D022 vanadium trialuminide, Co(V), 1 out of 9 | AM05 | mean density of states in a window of roughly ±0.4 eV centred on EF: 0.353 states/eV per atom
Mn2As2Se5S3 (P1) | r2SCAN+rVV10 | mean density of states in a window of roughly ±0.4 eV centred on EF: 0.261 states/eV per atom | near-EF spin polarization: 8.25 % | highest spin moment of any atom: 3.080 Bohr magnetons | enthalpy of mixing ΔH_mix from the C2/m end members MnAsSe₄ and MnAsS₄: 8.101 meV per atom
rhombohedral Ti₅Mo₂C₇ (No. 166), Si(C) (site 4 of 4), x_Si = 14.3% | DFT-r2SCAN | mean density of states in a window of roughly ±0.4 eV centred on EF: 0.400 states/eV per atom
MgGa12 (Im-3), neutral Ga interstitial, 26-atom cell | DFT-PBEsol | mean density of states in a window of roughly ±0.4 eV centred on EF: 0.364 states/eV per atom
hexagonal Hf₃Pt₂Ag₃ (No. 189) | r2SCAN+rVV10 | mean density of states in a window of roughly ±0.4 eV centred on EF: 0.490 states/eV per atom
orthorhombic Zr₅In₃ (No. 65), Mg(In) (next to 4 In and 8 Zr), x_Mg = 16.7% | HSE12 | mean density of states in a window of roughly ±0.4 eV centred on EF: 0.603 states/eV per atom
TiPtTe4 (P-3m1), neutral Ti vacancy, 24-atom cell | HSE12s | mean density of states in a window of roughly ±0.4 eV centred on EF: 0.332 states/eV per atom
orthorhombic PtNi₂Cu₅ (No. 55), Zn(Pt), 1 out of 4 | r2SCAN+SOC | mean density of states in a window of roughly ±0.4 eV centred on EF: 0.685 states/eV per atom
tetragonal Sc₂Rh₅B₂Si (No. 127), Bi(Si), 1 out of 4 | HISS | mean density of states in a window of roughly ±0.4 eV centred on EF: 0.162 states/eV per atom
tetragonal Ni₇GeSb₂P₂ (No. 139), Al(Ge), 1 out of 4 | DFT-r2SCAN | mean density of states in a window of roughly ±0.4 eV centred on EF: 0.395 states/eV per atom
cubic TiFeCuAl (No. 216) | DFT-HSE06 | mean density of states in a window of roughly ±0.4 eV centred on EF: 0.602 states/eV per atom
monoclinic NbW₂S₃Te₃ (No. 8), neutral V(S) (site 2 of 3), 27-atom simulation cell | r2SCAN+rVV10 | mean density of states in a window of roughly ±0.4 eV centred on EF: 0.372 states/eV per atom
tetragonal CrTi₃C₂N₂ (No. 99), neutral V(N) (next to 4 Cr and 2 Ti), 32-atom simulation cell | DFT-r2SCAN | mean density of states in a window of roughly ±0.4 eV centred on EF: 0.211 states/eV per atom | total magnetization of the cell: 0.000 Bohr magnetons | highest spin moment of any atom: 2.484 Bohr magnetons
trigonal V₂Mo₇ (No. 164), neutral Nᵢ, 36-atom simulation cell | r2SCAN+rVV10+SOC | mean density of states in a window of roughly ±0.4 eV centred on EF: 0.545 states/eV per atom
CsCl-type cobalt monosilicide (No. 221) | DFT-PBEsol | mean density of states in a window of roughly ±0.4 eV centred on EF: 0.687 states/eV per atom | near-EF spin polarization: -37.22 % | highest spin moment of any atom: 0.514 Bohr magnetons
tetragonal Ca₂IrCuN (No. 123), Sn(Ir), 1 out of 6 | r2SCAN+SOC | mean density of states in a window of roughly ±0.4 eV centred on EF: 0.338 states/eV per atom